Relaxed structures from a DFT study of Zn on Ag's site at the 1/2⟨110⟩ edge dislocation in Ag (Fm-3m)

They can include metastable forms and reference structures, such as a clean host or a free molecule. Learned potentials proposed many of the starting structures, and made any amorphous part.

The defect in the dipole's cell (Ag743Zn), relaxed in PBEsol with the first 502 atoms held:
744
Lattice="44.7243 0 0 0.0742 28.0606 2.4825 0 0 9.93" pbc="T T T"
Ag 17.828 1.309 0.727
Ag 14.84 1.382 0.706
Ag 21.371 8.113 0.733
Ag 26.768 0.944 0.816
Ag 29.738 0.881 0.825
Ag 32.713 0.858 0.827
Ag 35.686 0.871 0.828
Ag 38.652 0.923 0.821
Ag 41.619 1.02 0.801
Ag 23.794 1.052 0.793
Ag 20.813 1.187 0.76
Ag 2.205 8.219 0.763
Ag 18.615 8.267 0.823
Ag 4.942 8.344 0.886
Ag 15.89 8.344 0.969
Ag 7.666 8.354 1.034
Ag 10.408 8.318 1.119
Ag 13.159 8.323 1.093
Ag 7.291 3.689 1.427
Ag 10.323 3.689 1.405
Ag 13.361 3.683 1.412
Ag 16.388 3.652 1.448
Ag 22.384 3.413 1.539
Ag 1.283 3.509 1.516
Ag 19.396 3.549 1.497
Ag 4.277 3.631 1.471
Ag 28.517 10.221 1.529
Ag 31.339 10.193 1.513
Ag 34.165 10.188 1.512
Ag 36.99 10.206 1.524
Ag 39.812 10.262 1.542
Ag 28.304 3.215 1.581
Ag 31.247 3.175 1.585
Ag 34.188 3.17 1.587
Ag 37.128 3.201 1.586
Ag 25.353 3.294 1.567
Ag 40.073 3.27 1.574
Ag 43.03 3.377 1.551
Ag 25.702 10.288 1.553
Ag 22.903 10.407 1.585
Ag 42.62 10.367 1.566
Ag 20.121 10.562 1.635
Ag 39.712 17.345 1.584
Ag 25.831 17.373 1.585
Ag 17.342 10.686 1.708
Ag 23.053 17.515 1.652
Ag 20.268 17.665 1.696
Ag 17.464 17.769 1.726
Ag 14.562 10.723 1.789
Ag 8.808 5.973 2.09
Ag 11.844 5.965 2.076
Ag 14.892 5.957 2.115
Ag 32.773 19.72 2.148
Ag 17.975 5.896 2.209
Ag 5.738 5.956 2.161
Ag 30.025 19.703 2.204
Ag 35.52 19.691 2.205
Ag 41.464 5.625 2.344
Ag 23.972 5.651 2.331
Ag 44.409 5.737 2.311
Ag 21.005 5.773 2.288
Ag 2.676 5.865 2.253
Ag 32.761 12.556 2.338
Ag 27.299 19.698 2.344
Ag 38.246 19.675 2.345
Ag 29.819 5.511 2.363
Ag 32.726 5.492 2.366
Ag 35.631 5.503 2.367
Ag 38.542 5.545 2.361
Ag 26.904 5.562 2.354
Ag 27.154 12.611 2.386
Ag 29.958 12.569 2.353
Ag 35.565 12.558 2.35
Ag 38.371 12.588 2.378
Ag 24.356 12.707 2.422
Ag 41.173 12.672 2.41
Ag 21.567 12.853 2.458
Ag 18.78 12.996 2.5
Ag 24.57 19.807 2.48
Ag 40.269 26.726 2.541
Ag 25.29 26.754 2.535
Ag 22.306 26.885 2.501
Ag 19.326 27.015 2.471
Ag 16.354 27.112 2.452
Ag 15.985 13.076 2.55
Ag 21.801 19.961 2.551
Ag 18.983 20.08 2.573
Ag 31.277 26.631 2.572
Ag 34.289 26.625 2.573
Ag 37.287 26.649 2.564
Ag 28.276 26.666 2.561
Ag 19.32 1.252 3.226
Ag 13.339 1.399 3.183
Ag 16.335 1.353 3.197
Ag 31.307 7.837 3.17
Ag 34.17 7.833 3.171
Ag 25.595 7.933 3.179
Ag 28.447 7.867 3.174
Ag 37.033 7.854 3.174
Ag 39.893 7.911 3.177
Ag 22.768 8.042 3.195
Ag 42.737 8.008 3.181
Ag 0.821 8.142 3.21
Ag 28.582 14.949 3.192
Ag 31.373 14.935 3.154
Ag 34.161 14.929 3.153
Ag 36.953 14.933 3.188
Ag 25.787 15.014 3.243
Ag 39.749 14.986 3.238
Ag 28.253 0.907 3.305
Ag 31.225 0.865 3.309
Ag 34.2 0.86 3.31
Ag 37.169 0.891 3.308
Ag 25.282 0.993 3.289
Ag 40.134 0.966 3.295
Ag 22.304 1.118 3.26
Ag 43.105 1.082 3.269
Ag 19.987 8.192 3.252
Ag 3.578 8.291 3.299
Ag 22.998 15.146 3.287
Ag 20.211 15.298 3.324
Ag 17.251 8.322 3.375
Ag 6.304 8.363 3.445
Ag 17.415 15.407 3.36
Ag 20.63 22.358 3.43
Ag 17.692 22.455 3.404
Ag 14.527 8.338 3.522
Ag 23.609 22.231 3.481
Ag 9.034 8.334 3.572
Ag 11.785 8.315 3.603
Ag 26.657 22.117 3.568
Ag 38.895 22.092 3.571
Ag 29.737 22.073 3.653
Ag 32.779 22.068 3.678
Ag 35.819 22.06 3.653
Ag 5.781 3.67 3.93
Ag 8.806 3.692 3.894
Ag 11.843 3.686 3.887
Ag 14.876 3.675 3.91
Ag 32.771 17.316 3.92
Ag 35.542 17.3 3.949
Ag 23.871 3.349 4.037
Ag 41.549 3.32 4.047
Ag 44.516 3.442 4.017
Ag 20.892 3.481 4.002
Ag 2.778 3.575 3.977
Ag 17.894 3.609 3.955
Ag 27.108 10.249 4.022
Ag 29.928 10.204 4.002
Ag 32.752 10.188 3.993
Ag 35.578 10.193 3.999
Ag 38.402 10.228 4.015
Ag 24.3 10.341 4.05
Ag 41.218 10.309 4.035
Ag 27.222 17.332 4.026
Ag 30.001 17.311 3.951
Ag 38.321 17.31 4.025
Ag 26.83 3.249 4.058
Ag 29.776 3.19 4.066
Ag 32.718 3.168 4.068
Ag 35.658 3.181 4.069
Ag 38.599 3.23 4.064
Ag 44.016 10.436 4.065
Ag 21.511 10.482 4.09
Ag 24.442 17.438 4.104
Ag 18.733 10.634 4.151
Ag 15.952 10.715 4.233
Ag 21.663 17.594 4.159
Ag 18.868 17.723 4.195
Ag 22.225 24.591 4.223
Ag 19.252 24.716 4.192
Ag 13.175 10.72 4.3
Ag 31.262 24.349 4.346
Ag 34.299 24.343 4.347
Ag 28.23 24.369 4.316
Ag 37.328 24.352 4.319
Ag 25.218 24.456 4.268
Ag 16.433 5.937 4.64
Ag 7.278 5.972 4.6
Ag 10.327 5.968 4.559
Ag 13.363 5.963 4.571
Ag 31.397 19.716 4.645
Ag 34.149 19.71 4.645
Ag 19.499 5.839 4.736
Ag 4.199 5.92 4.693
Ag 28.363 5.532 4.842
Ag 31.273 5.498 4.847
Ag 34.178 5.494 4.849
Ag 37.086 5.52 4.848
Ag 25.441 5.602 4.827
Ag 40.001 5.581 4.837
Ag 22.495 5.708 4.795
Ag 42.932 5.678 4.812
Ag 1.173 5.801 4.769
Ag 31.359 12.56 4.825
Ag 34.163 12.555 4.823
Ag 36.968 12.568 4.845
Ag 28.661 19.69 4.751
Ag 36.885 19.673 4.752
Ag 28.556 12.584 4.85
Ag 39.773 12.623 4.877
Ag 25.754 12.651 4.886
Ag 22.96 12.776 4.922
Ag 25.937 19.738 4.901
Ag 17.839 27.069 4.942
Ag 20.174 12.93 4.96
Ag 17.383 13.045 5.007
Ag 23.192 19.886 5.006
Ag 20.397 20.026 5.048
Ag 26.782 26.703 5.033
Ag 38.779 26.68 5.037
Ag 23.798 26.817 5.001
Ag 20.815 26.952 4.968
Ag 29.774 26.643 5.051
Ag 32.783 26.625 5.056
Ag 35.791 26.632 5.053
Ag 32.767 14.932 5.63
Ag 35.556 14.927 5.65
Ag 20.813 1.187 5.725
Ag 17.828 1.309 5.692
Ag 14.84 1.382 5.671
Ag 29.877 7.848 5.654
Ag 32.739 7.832 5.652
Ag 35.602 7.84 5.655
Ag 27.019 7.895 5.659
Ag 38.464 7.878 5.658
Ag 24.177 7.982 5.667
Ag 41.318 7.954 5.66
Ag 21.371 8.113 5.698
Ag 44.147 8.07 5.673
Ag 2.206 8.219 5.728
Ag 29.979 14.938 5.652
Ag 38.352 14.95 5.695
Ag 27.184 14.973 5.7
Ag 24.391 15.073 5.749
Ag 26.768 0.944 5.781
Ag 29.738 0.881 5.79
Ag 32.713 0.858 5.792
Ag 35.686 0.87 5.793
Ag 38.651 0.923 5.786
Ag 41.619 1.02 5.766
Ag 23.794 1.052 5.758
Ag 18.615 8.267 5.788
Ag 21.605 15.224 5.789
Ag 18.814 15.36 5.824
Ag 4.942 8.344 5.851
Ag 15.89 8.344 5.934
Ag 22.113 22.297 5.934
Ag 19.157 22.411 5.897
Ag 7.666 8.354 5.999
Ag 25.123 22.168 6.002
Ag 10.408 8.318 6.084
Ag 13.159 8.323 6.058
Ag 28.201 22.086 6.099
Ag 37.353 22.067 6.1
Ag 31.261 22.07 6.155
Ag 34.295 22.064 6.155
Ag 4.277 3.631 6.436
Ag 7.291 3.689 6.392
Ag 10.324 3.689 6.37
Ag 13.361 3.683 6.378
Ag 16.388 3.652 6.413
Ag 31.386 17.315 6.411
Ag 34.156 17.31 6.41
Ag 28.304 3.215 6.546
Ag 25.353 3.294 6.532
Ag 40.073 3.27 6.54
Ag 22.384 3.413 6.504
Ag 43.03 3.377 6.516
Ag 1.283 3.509 6.481
Ag 19.396 3.549 6.462
Ag 28.517 10.221 6.494
Ag 31.34 10.193 6.478
Ag 34.165 10.188 6.477
Ag 36.99 10.206 6.489
Ag 25.702 10.289 6.518
Ag 39.812 10.262 6.507
Ag 42.62 10.367 6.531
Ag 28.612 17.314 6.467
Ag 36.931 17.296 6.466
Ag 39.712 17.345 6.549
Ag 25.831 17.373 6.55
Ag 31.247 3.175 6.55
Ag 34.188 3.17 6.552
Ag 37.128 3.201 6.55
Ag 22.903 10.407 6.55
Ag 20.121 10.562 6.6
Ag 23.053 17.515 6.617
Ag 17.343 10.687 6.673
Ag 20.268 17.665 6.661
Ag 17.464 17.769 6.691
Ag 23.719 24.522 6.727
Ag 20.736 24.657 6.689
Ag 17.773 24.765 6.664
Ag 14.563 10.723 6.754
Ag 32.781 24.347 6.833
Ag 35.816 24.342 6.819
Ag 26.722 24.403 6.775
Ag 29.744 24.354 6.817
Ag 38.835 24.379 6.779
Ag 11.843 5.965 7.041
Ag 5.738 5.956 7.126
Ag 8.807 5.973 7.055
Ag 14.893 5.957 7.08
Ag 32.773 19.72 7.113
Ag 2.676 5.865 7.218
Ag 17.974 5.896 7.174
Ag 30.026 19.703 7.169
Ag 35.52 19.691 7.17
Ag 29.819 5.511 7.328
Ag 32.726 5.492 7.331
Ag 35.631 5.503 7.332
Ag 38.542 5.546 7.326
Ag 26.904 5.562 7.319
Ag 41.464 5.625 7.309
Ag 23.972 5.651 7.296
Ag 44.409 5.737 7.276
Ag 21.005 5.773 7.252
Ag 29.958 12.569 7.318
Ag 32.761 12.556 7.303
Ag 35.565 12.558 7.314
Ag 38.371 12.589 7.343
Ag 27.299 19.698 7.309
Ag 38.246 19.675 7.31
Ag 27.154 12.611 7.351
Ag 24.356 12.707 7.386
Ag 41.173 12.673 7.375
Ag 21.567 12.853 7.423
Ag 24.57 19.807 7.445
Ag 19.326 27.015 7.436
Ag 16.354 27.112 7.416
Ag 18.78 12.996 7.465
Ag 15.985 13.076 7.515
Ag 21.801 19.961 7.516
Ag 18.983 20.08 7.538
Ag 31.277 26.631 7.537
Ag 34.289 26.625 7.538
Ag 37.287 26.649 7.529
Ag 28.276 26.666 7.526
Ag 40.269 26.726 7.506
Ag 25.29 26.754 7.5
Ag 22.306 26.885 7.466
Ag 13.339 1.398 8.148
Ag 31.307 7.837 8.135
Ag 34.17 7.833 8.136
Ag 25.595 7.933 8.144
Ag 28.447 7.867 8.139
Ag 37.033 7.854 8.139
Ag 39.893 7.911 8.141
Ag 42.737 8.008 8.146
Ag 31.374 14.934 8.119
Ag 34.161 14.929 8.118
Ag 22.304 1.118 8.225
Ag 43.105 1.082 8.234
Ag 19.32 1.252 8.191
Ag 16.335 1.353 8.162
Ag 22.768 8.043 8.16
Ag 0.821 8.142 8.175
Ag 19.987 8.192 8.217
Ag 28.582 14.949 8.157
Ag 36.954 14.932 8.153
Ag 25.787 15.014 8.208
Ag 39.749 14.986 8.203
Ag 28.253 0.907 8.27
Ag 31.225 0.865 8.274
Ag 34.2 0.86 8.275
Ag 37.169 0.891 8.273
Ag 25.282 0.993 8.254
Ag 40.134 0.966 8.26
Ag 3.578 8.291 8.264
Ag 17.251 8.322 8.34
Ag 22.998 15.146 8.252
Ag 20.211 15.298 8.289
Ag 17.414 15.407 8.325
Ag 6.304 8.363 8.41
Ag 23.609 22.231 8.445
Ag 20.63 22.358 8.395
Ag 17.692 22.455 8.369
Ag 9.034 8.333 8.537
Ag 14.527 8.338 8.487
Ag 26.657 22.117 8.533
Ag 38.895 22.092 8.536
Ag 11.785 8.315 8.568
Ag 29.736 22.073 8.618
Ag 32.778 22.068 8.644
Ag 35.819 22.06 8.618
Ag 2.778 3.575 8.942
Ag 17.894 3.609 8.92
Ag 5.782 3.67 8.895
Ag 8.805 3.692 8.86
Ag 11.843 3.686 8.852
Ag 14.877 3.675 8.874
Ag 30 17.311 8.915
Ag 32.771 17.316 8.884
Ag 35.542 17.3 8.913
Ag 26.83 3.249 9.023
Ag 29.776 3.19 9.031
Ag 32.718 3.168 9.033
Ag 35.658 3.181 9.034
Ag 38.599 3.23 9.029
Ag 23.871 3.349 9.002
Ag 41.55 3.319 9.012
Ag 44.516 3.442 8.982
Ag 20.893 3.481 8.967
Ag 27.108 10.249 8.987
Ag 29.928 10.204 8.967
Ag 32.752 10.188 8.958
Ag 35.578 10.193 8.964
Ag 38.402 10.228 8.98
Ag 24.3 10.341 9.015
Ag 41.218 10.309 9
Ag 44.016 10.436 9.03
Ag 27.222 17.332 8.99
Ag 38.321 17.309 8.989
Ag 21.51 10.483 9.055
Ag 18.732 10.634 9.116
Ag 24.442 17.438 9.068
Ag 21.663 17.594 9.123
Ag 15.952 10.715 9.198
Ag 18.868 17.723 9.159
Ag 25.218 24.456 9.233
Ag 22.225 24.591 9.188
Ag 19.252 24.716 9.157
Ag 13.175 10.721 9.265
Ag 31.262 24.349 9.311
Ag 34.3 24.343 9.312
Ag 28.231 24.369 9.281
Ag 37.328 24.352 9.284
Ag 10.328 5.968 9.524
Ag 13.363 5.963 9.535
Ag 16.434 5.937 9.606
Ag 7.278 5.973 9.566
Ag 31.397 19.716 9.609
Ag 34.149 19.71 9.609
Ag 1.173 5.801 9.734
Ag 19.5 5.839 9.701
Ag 4.199 5.92 9.658
Ag 28.661 19.69 9.715
Ag 36.885 19.673 9.716
Ag 28.363 5.532 9.807
Ag 31.273 5.498 9.812
Ag 34.178 5.494 9.814
Ag 37.086 5.52 9.813
Ag 25.441 5.602 9.792
Ag 40.001 5.581 9.802
Ag 22.495 5.708 9.76
Ag 42.932 5.678 9.777
Ag 28.556 12.584 9.816
Ag 31.36 12.56 9.79
Ag 34.163 12.555 9.788
Ag 36.968 12.568 9.81
Ag 39.773 12.623 9.842
Ag 25.754 12.651 9.851
Ag 22.961 12.776 9.887
Ag 20.174 12.93 9.925
Ag 25.937 19.739 9.865
Ag 20.815 26.952 9.932
Ag 17.839 27.069 9.906
Ag 17.383 13.045 9.972
Ag 23.192 19.886 9.97
Ag 20.397 20.026 10.012
Ag 29.774 26.643 10.015
Ag 32.783 26.625 10.02
Ag 35.791 26.632 10.017
Ag 26.782 26.703 9.997
Ag 38.779 26.68 10.001
Ag 23.798 26.817 9.965
Ag 29.877 7.848 10.619
Ag 32.739 7.832 10.617
Ag 35.602 7.84 10.62
Ag 27.019 7.895 10.624
Ag 38.464 7.878 10.623
Ag 24.177 7.982 10.632
Ag 41.318 7.954 10.625
Ag 44.147 8.07 10.638
Ag 29.979 14.938 10.616
Ag 32.767 14.932 10.595
Ag 35.557 14.928 10.613
Ag 38.352 14.95 10.66
Ag 27.184 14.973 10.664
Ag 24.391 15.073 10.713
Ag 21.605 15.224 10.753
Ag 18.814 15.36 10.788
Ag 22.113 22.297 10.898
Ag 19.158 22.411 10.861
Ag 25.123 22.168 10.966
Ag 28.2 22.085 11.064
Ag 31.261 22.07 11.119
Ag 34.295 22.064 11.119
Ag 37.354 22.067 11.065
Ag 28.612 17.314 11.432
Ag 31.387 17.315 11.375
Ag 34.156 17.31 11.374
Ag 36.93 17.296 11.43
Ag 17.773 24.765 11.628
Ag 26.722 24.403 11.739
Ag 38.835 24.379 11.743
Ag 23.719 24.522 11.691
Ag 20.736 24.657 11.653
Ag 32.781 24.346 11.797
Ag 35.816 24.342 11.783
Ag 29.744 24.354 11.781
Ag 2.852 1.277 0.74
Ag 5.831 1.369 0.714
Ag 8.822 1.405 0.701
Ag 11.833 1.406 0.698
Ag 44.596 1.148 0.771
Ag 0.685 10.513 1.604
Ag 3.463 10.66 1.666
Ag 6.243 10.735 1.748
Ag 42.491 17.479 1.652
Ag 0.551 17.631 1.697
Ag 3.35 17.744 1.725
Ag 6.171 17.841 1.726
Ag 14.646 17.823 1.748
Ag 9.019 10.731 1.816
Ag 11.79 10.718 1.832
Ag 9 17.84 1.759
Ag 11.821 17.844 1.761
Ag 43.965 12.809 2.443
Ag 7.436 27.149 2.446
Ag 10.405 27.172 2.444
Ag 13.381 27.161 2.445
Ag 2.027 12.96 2.48
Ag 4.818 13.07 2.525
Ag 40.979 19.774 2.481
Ag 43.251 26.848 2.509
Ag 1.506 26.979 2.478
Ag 4.474 27.085 2.457
Ag 7.613 13.109 2.574
Ag 10.403 13.104 2.604
Ag 13.192 13.098 2.594
Ag 43.751 19.925 2.554
Ag 1.848 20.051 2.572
Ag 4.703 20.14 2.555
Ag 7.535 20.186 2.56
Ag 10.403 20.201 2.582
Ag 13.27 20.192 2.583
Ag 16.132 20.155 2.579
Ag 1.361 1.215 3.239
Ag 4.341 1.329 3.209
Ag 7.324 1.393 3.189
Ag 10.327 1.409 3.181
Ag 42.54 15.107 3.281
Ag 0.602 15.26 3.318
Ag 3.395 15.385 3.35
Ag 6.198 15.463 3.377
Ag 9.003 15.477 3.409
Ag 11.807 15.477 3.415
Ag 14.611 15.459 3.394
Ag 0.199 22.324 3.433
Ag 3.142 22.426 3.403
Ag 6.052 22.504 3.399
Ag 8.953 22.531 3.385
Ag 11.863 22.538 3.387
Ag 14.772 22.513 3.391
Ag 41.944 22.197 3.484
Ag 2.074 10.59 4.115
Ag 41.102 17.405 4.104
Ag 4.853 10.71 4.188
Ag 43.882 17.557 4.16
Ag 1.951 17.696 4.196
Ag 4.762 17.793 4.208
Ag 7.582 17.838 4.226
Ag 10.407 17.847 4.246
Ag 13.233 17.837 4.239
Ag 16.055 17.801 4.221
Ag 43.33 24.555 4.229
Ag 1.58 24.682 4.196
Ag 4.53 24.782 4.18
Ag 7.472 24.842 4.172
Ag 16.297 24.804 4.174
Ag 10.408 24.863 4.166
Ag 13.351 24.852 4.169
Ag 7.633 10.739 4.269
Ag 10.405 10.721 4.314
Ag 40.338 24.426 4.272
Ag 42.571 12.736 4.909
Ag 0.634 12.887 4.944
Ag 39.611 19.711 4.901
Ag 2.989 27.04 4.949
Ag 5.955 27.125 4.933
Ag 14.868 27.142 4.929
Ag 8.921 27.169 4.928
Ag 11.894 27.172 4.927
Ag 3.421 13.022 4.985
Ag 6.216 13.096 5.032
Ag 42.358 19.851 5.009
Ag 41.76 26.783 5.007
Ag 44.741 26.915 4.975
Ag 9.009 13.107 5.077
Ag 11.797 13.102 5.087
Ag 14.588 13.092 5.057
Ag 0.431 19.993 5.05
Ag 3.269 20.101 5.058
Ag 17.56 20.122 5.059
Ag 6.118 20.168 5.061
Ag 8.973 20.198 5.066
Ag 11.838 20.2 5.067
Ag 14.702 20.178 5.064
Ag 44.595 1.148 5.737
Ag 2.852 1.277 5.705
Ag 5.831 1.369 5.679
Ag 8.822 1.406 5.666
Ag 11.834 1.407 5.664
Ag 41.147 15.039 5.743
Ag 43.934 15.184 5.783
Ag 1.999 15.33 5.818
Ag 4.796 15.431 5.845
Ag 16.013 15.439 5.86
Ag 7.601 15.474 5.877
Ag 10.404 15.48 5.898
Ag 13.209 15.471 5.89
Ag 43.44 22.262 5.939
Ag 1.671 22.38 5.897
Ag 4.596 22.467 5.887
Ag 7.505 22.519 5.878
Ag 10.411 22.54 5.867
Ag 13.317 22.53 5.872
Ag 16.23 22.489 5.878
Ag 40.429 22.137 6.005
Ag 0.685 10.513 6.569
Ag 3.463 10.66 6.632
Ag 42.492 17.479 6.617
Ag 6.243 10.735 6.713
Ag 0.553 17.631 6.663
Ag 3.358 17.752 6.689
Ag 6.171 17.815 6.701
Ag 8.991 17.848 6.723
Ag 11.82 17.845 6.726
Ag 14.644 17.824 6.714
Ag 41.836 24.488 6.732
Ag 0.095 24.621 6.694
Ag 3.055 24.739 6.668
Ag 6.002 24.813 6.658
Ag 14.824 24.833 6.653
Ag 8.942 24.859 6.651
Ag 11.88 24.863 6.651
Ag 9.02 10.731 6.781
Ag 11.79 10.718 6.797
Ag 43.965 12.809 7.408
Ag 2.027 12.961 7.446
Ag 40.979 19.774 7.447
Ag 1.504 26.981 7.444
Ag 4.474 27.086 7.422
Ag 7.436 27.151 7.412
Ag 10.407 27.175 7.41
Ag 13.382 27.162 7.41
Ag 4.819 13.072 7.491
Ag 7.613 13.11 7.54
Ag 43.751 19.926 7.519
Ag 1.848 20.052 7.541
Ag 13.27 20.192 7.548
Ag 16.132 20.155 7.544
Ag 43.251 26.848 7.474
Ag 10.403 13.106 7.569
Ag 13.192 13.099 7.559
Ag 4.702 20.14 7.562
Ag 7.534 20.187 7.568
Ag 10.404 20.202 7.551
Ag 10.326 1.408 8.146
Ag 1.362 1.214 8.204
Ag 4.341 1.33 8.174
Ag 7.324 1.393 8.154
Ag 42.541 15.108 8.246
Ag 0.604 15.261 8.283
Ag 3.398 15.392 8.315
Ag 6.198 15.465 8.348
Ag 9.001 15.484 8.374
Ag 11.806 15.478 8.38
Ag 14.61 15.46 8.359
Ag 41.943 22.197 8.45
Ag 0.198 22.324 8.399
Ag 3.13 22.433 8.369
Ag 6.052 22.48 8.372
Ag 8.964 22.539 8.351
Ag 11.864 22.539 8.353
Ag 14.773 22.514 8.357
Ag 2.074 10.591 9.08
Ag 41.103 17.405 9.068
Ag 43.884 17.558 9.126
Ag 4.533 24.777 9.143
Ag 7.469 24.836 9.135
Ag 16.297 24.804 9.139
Ag 10.411 24.865 9.134
Ag 13.352 24.853 9.134
Ag 4.853 10.71 9.153
Ag 7.633 10.739 9.234
Ag 1.956 17.699 9.159
Ag 4.773 17.813 9.187
Ag 10.403 17.85 9.208
Ag 13.231 17.838 9.204
Ag 16.054 17.802 9.185
Ag 7.573 17.856 9.203
Ag 40.338 24.426 9.238
Ag 43.329 24.555 9.194
Ag 1.576 24.685 9.164
Ag 10.405 10.722 9.279
Ag 42.57 12.736 9.873
Ag 0.633 12.886 9.908
Ag 3.422 13.025 9.949
Ag 39.611 19.71 9.866
Ag 44.74 26.916 9.941
Ag 2.992 27.037 9.914
Ag 5.955 27.125 9.897
Ag 14.869 27.142 9.894
Ag 8.919 27.166 9.892
Ag 11.895 27.173 9.893
Ag 6.216 13.097 9.998
Ag 9.008 13.11 10.041
Ag 14.588 13.092 10.022
Ag 42.36 19.851 9.974
Ag 0.436 19.993 10.016
Ag 3.292 20.101 10.024
Ag 17.56 20.123 10.024
Zn 6.118 20.168 10.025
Ag 8.951 20.197 10.03
Ag 11.834 20.2 10.032
Ag 14.701 20.178 10.029
Ag 41.76 26.783 9.972
Ag 11.798 13.101 10.051
Ag 41.146 15.039 10.708
Ag 43.933 15.184 10.748
Ag 1.997 15.329 10.781
Ag 4.797 15.437 10.811
Ag 16.013 15.439 10.825
Ag 7.599 15.48 10.842
Ag 4.61 22.451 10.837
Ag 7.488 22.495 10.827
Ag 10.404 22.537 10.835
Ag 13.315 22.53 10.836
Ag 16.23 22.489 10.844
Ag 10.406 15.478 10.862
Ag 13.209 15.471 10.855
Ag 43.443 22.261 10.902
Ag 1.678 22.378 10.865
Ag 40.43 22.137 10.97
Ag 3.061 24.732 11.631
Ag 6.003 24.811 11.618
Ag 8.935 24.85 11.613
Ag 14.823 24.833 11.618
Ag 11.879 24.86 11.615
Ag 41.837 24.488 11.697
Ag 0.096 24.62 11.659
